First-principles data

Formula, Case, Theory, Remark, "avg. Ir-Ta bond length, deposit–substrate [angstrom]"
fcc Ir(100) surface covered by a thin Ta layer quenched from the melt, "26×10¹⁸ atoms/m² layer, arithmetic mean of 2 samples, lateral supercell area 118 Å²", r²SCAN, a learned potential made the layer; the samples are probably one ordered structure, 2.85
face-centred cubic iridium (100) surface carrying one tantalum adatom per surface cell, slab supercell with a 118 Å² surface area per side, r²SCAN, -, 2.68